| Crystal | Symmetry | Case | measured | Method | Remark | Result |
|---|---|---|---|---|---|---|
| PbMgLa2O5 | Immm | on the lattice of BaMgLa2O5 | - | rSCAN | - | hole conductivity effective mass (directional harmonic mean) 0.971 m₀ |
| Ca5Bi2O2 | P4/mmm | - | - | DFT (PBEsol) | - | strong-absorption onset (α = 10 μm⁻¹) 1.488 eV; reflectance at 589 nm 33.37 %; 589 nm refractive index 3.385; k at 589 nm 1.045; 193 nm refractive index 1.034; k at 193 nm 1.716 |
| InGeBi | Cm | - | - | HISS | - | D(E) averaged from about 0.2 eV below to about 0.2 eV above EF 0.343 states/eV per atom |
| Mo4AlSn | I422 | - | - | DFT (PBEsol) | without LO-TO splitting | ω_max(Γ) 452 cm-1 |
| AgCu8 | P-31m | -0.5% uniaxial strain along [1-100] | - | r2SCAN meta-GGA | doubtful: the k-mesh, or the interpolation on it, may be too coarse | D(E) averaged from about 0.2 eV below to about 0.2 eV above EF 0.249 states/eV per atom |
| radium oxide | P63/mmc | - | - | PET-MAD-S 1.6 (machine-learned potential) | - | atomic volume 22.6 Å³ per atom |
| CaBi4O6Br2 | I4/mmm | - | - | HSE06+D3(BJ) | without LO-TO splitting | ω_max(Γ) 542 cm-1 |
| Y2HfTaZn12 | P-6m2 | - | - | r2SCAN meta-GGA | - | reflectance at 589 nm 53.75 %; 589 nm refractive index 2.656; k at 589 nm 3.099; 193 nm refractive index 1.446; k at 193 nm 2.410 |
| Li2HgSnS2Te2 | Fmm2 | - | - | DFT (PBEsol) | doubtful: it relaxed to a cell whose proportions differ from the given one's by over 8% | strong-absorption onset (α = 10 μm⁻¹) 1.857 eV; reflectance at 589 nm 33.47 %; 589 nm refractive index 3.461; k at 589 nm 0.953; 193 nm refractive index 1.788; k at 193 nm 1.943 |
| Zr2WGe6 | C222 | - | - | HSEsol | - | computed band gap Eg 0.00 eV |
| Cu4InGaAl2S8 | Amm2 | ε_[100] = -1%, uniaxial | - | HSE06 hybrid DFT | - | computed band gap Eg 2.00 eV |
| Sr2CaAsPO8 | R3m | - | - | MACE-MPA-0 (machine-learned potential) | - | formation energy from the elements -2.72 eV/atom |
| tetragonal tungsten bronze K3Li2Nb5O15 | P4/mbm | +3% isotropic strain within the (110) plane | unstrained K3Li2Nb5O15 (P4bm): band gap 3.2 eV (298 K) | HISS | - | computed lowest direct band-gap energy E_dir 4.155 eV |
| Pb7SSe5Te | R3m | - | - | DFT (PBEsol) | doubtful: the gap is so narrow that the bands may be inverted | electron effective mass m* 0.11 m₀ |
| Cd2Hg3ZnS6 | P3m1 | - | - | PET-OMat-S (machine-learned potential) | - | bulk modulus 53 GPa |
| Ba4Pd | Pm-3m | on the lattice of Ba4Ni | - | HISS | - | D(E) averaged from about 0.2 eV below to about 0.2 eV above EF 0.715 states/eV per atom; VRH shear modulus G 8.70 GPa; isotropic Young's modulus in the Voigt–Reuss–Hill (VRH) scheme 22.22 GPa; elastic modulus C11 28.29 GPa; elastic modulus C12 10.79 GPa; elastic modulus C44 8.67 GPa |
| GdSc2ZnN | P4/mmm | at 5 GPa | - | HSE06 hybrid DFT | - | atomic volume 18.0 Å³ per atom |
| YSc3O6 | R-3 | - | - | LAK | - | formation energy from the elements -3.79 eV/atom |
| BaSrLaTaO6 | Cm | - | - | MACE-MPA-0 (machine-learned potential) | - | atomic volume 16.1 Å³ per atom |
| CsNaZnS2 | C2/c | ε_[100] = +3%, uniaxial | - | MACE-MPA-0+D3(BJ) (machine-learned potential) | - | energy relative to the unstrained structure 1.249 meV per atom; σ (uniaxial, tension positive) 0.528 GPa |
| Zr5Ta | P-62m | - | - | WC | - | D(E) averaged from about 0.2 eV below to about 0.2 eV above EF 1.383 states/eV per atom |
| Be2STe | I-42d | - | - | r2SCAN meta-GGA | - | elastic-constant Debye temperature TD 458.0 K |
| CdGaBiTe | R3m | on the lattice of CdGaSbTe | - | HSE03 | - | computed band gap Eg 0.00 eV |
| Ni3GaC | Pm-3m | - | - | HSE06 hybrid DFT | - | atomic volume 10.4 Å³ per atom |